{"compound": "Al2InSb3", "space_group": "Cmc21, orthorhombic", "method": "PBEsol", "shear modulus (Hill average) [GPa]": 25.54, "Young's modulus (Hill average) [GPa]": 65.49, "energy of mixing from InSb and AlSb in the P63mc structure [meV/atom]": -0.697, "Poisson's ratio (Hill average)": 0.282, "Vickers hardness (empirical estimate) [GPa]": 3.857, "longitudinal speed of sound in a polycrystal [km/s]": 4.194}
{"compound": "Pd2Se3", "space_group": "R-3c", "system": "neutral Pd vacancy, 30-atom cell", "method": "HSE06", "density of states within about 0.4 eV of the Fermi level [states/eV per atom]": 0.396}
{"compound": "HfZrTi2O8", "space_group": "P2, monoclinic", "method": "r2SCAN", "remark": "doubtful: the reference from which the result counts may be unsound", "energy of mixing from ZrTiO4 and HfTiO4 in the P2/c structure [meV/atom]": 2.760}
{"compound": "Rb2Sb2Al2O7", "space_group": "P-3m1, trigonal", "system": "sulfur on the oxygen site (5-fold site), 1 of 14 replaced", "method": "PBEsol", "calculated widest gap near the Fermi level [eV]": 2.933, "calculated gap between filled and empty levels [eV]": 2.933}
{"compound": "GeBi4Te7", "space_group": "P-3m1, trigonal", "system": "scandium on the bismuth site (site 2 of 2), 1 of 12 replaced", "method": "r2SCAN+rVV10", "remark": "doubtful", "substitution energy [eV]": -2.76}
{"compound": "NiCu2Sn4", "space_group": "C2/m, monoclinic", "method": "PBEsol", "energy of formation [eV per atom]": -0.12}
{"compound": "Sr2CoO2Cl2", "space_group": "I4/mmm, tetragonal", "system": "aluminum on the cobalt site, 1 of 5 replaced", "method": "WC", "density of states within about 0.4 eV of the Fermi level [states/eV per atom]": 0.311, "spin polarisation near the Fermi level [%]": -78.12, "net spin moment of the cell [μB]": 9.47, "largest spin moment on one atom [μB]": 2.091}
{"compound": "ZrTiNbN3 (010) surface", "space_group": "C2/c, monoclinic", "system": "film thickness 14.0 Å", "method": "PBEsol", "density of states within about 0.2 eV of the Fermi level [states/eV per atom]": 0.410}